First-principles data

monoclinic Rh$_4$PdPt$_8$ (space group C2/m) by r2SCAN + SOC -> orbital magnetic moment of palladium with spins along [4 0 −1] 0.012 μ_B, Pd orbital magnetic moment (spin quantization axis along [0.52 0 1]) -0.003 μ_B
tetragonal CrRh$_6$Ga (space group P4/mmm) by r2SCAN + SOC -> Cr orbital moment for magnetization along the c axis 0.025 μ_B, m$_{orb}$(Cr) for M ∥ a 0.014 μ_B
triclinic Bi$_2$MnCrO$_6$ (space group P1) by r2SCAN + SOC -> Mn orbital magnetic moment (spin quantization axis along [0.57 0.54 1]) -0.023 μ_B, Cr orbital magnetic moment (spin quantization axis along [0.57 0.54 1]) -0.029 μ_B, Mn orbital magnetic moment (spin quantization axis along [1 −0.78 −0.10]) -0.004 μ_B, Cr orbital magnetic moment (spin quantization axis along [1 −0.78 −0.10]) -0.029 μ_B
tetragonal Y$_2$CoPd (space group P4/mmm) by r2SCAN + SOC -> Y orbital moment for magnetization along the c axis -0.006 μ_B, m$_{orb}$(Y) for M ∥ a -0.005 μ_B
Li2MnOF3 (space group P41) by r2SCAN + SOC -> Mn orbital moment for magnetization along the c axis -0.004 μ_B
rhombohedral MoSiP$_3$O$_{11}$ (space group R-3c) by r2SCAN + SOC -> Mo orbital moment for magnetization along the c axis -0.066 μ_B, m$_{orb}$(Mo) for M ∥ a -0.070 μ_B
Sr2Fe2Si2C (space group C2/m) by r2SCAN + SOC -> Fe orbital magnetic moment (spin quantization axis along [1 0 −0.03]) 0.045 μ_B, Si orbital magnetic moment (spin quantization axis along [1 0 −0.03]) -0.002 μ_B, Fe orbital magnetic moment (spin quantization axis along [0.40 0 1]) 0.020 μ_B, Si orbital magnetic moment (spin quantization axis along [0.40 0 1]) -0.001 μ_B
monoclinic Fe$_4$Rh$_2$Pd$_2$Pt (space group C2/m) by r2SCAN + SOC -> Rh orbital magnetic moment (spin quantization axis along [0.51 0 1]) 0.066 μ_B, Pd orbital magnetic moment (spin quantization axis along [0.51 0 1]) 0.025 μ_B, Pt orbital magnetic moment (spin quantization axis along [0.51 0 1]) 0.101 μ_B, orbital magnetic moment of rhodium with spins along the b axis 0.062 μ_B, orbital magnetic moment of palladium with spins along the b axis 0.026 μ_B, orbital magnetic moment of platinum with spins along the b axis 0.100 μ_B
trigonal ZrCrAs$_2$ (space group P-3m1) by r2SCAN + SOC -> Cr orbital moment for magnetization along the c axis -0.012 μ_B, m$_{orb}$(Cr) for M ∥ a -0.007 μ_B
trigonal MnSbTe (space group P3m1) by r2SCAN + SOC -> Mn orbital moment for magnetization along the c axis 0.048 μ_B, Sb orbital moment for magnetization along the c axis 0.003 μ_B, Te orbital moment for magnetization along the c axis 0.027 μ_B, m$_{orb}$(Mn) for M ∥ a 0.037 μ_B, m$_{orb}$(Sb) for M ∥ a 0.000 μ_B, m$_{orb}$(Te) for M ∥ a 0.018 μ_B
tetragonal Fe$_2$CoZnN (space group P4/mmm) by r2SCAN + SOC -> m$_{orb}$(Zn) for M ∥ a -0.002 μ_B
tetragonal FeAl$_2$B$_2$ (space group P4/mbm) by r2SCAN + SOC -> m$_{orb}$(Fe) for M ∥ a 0.015 μ_B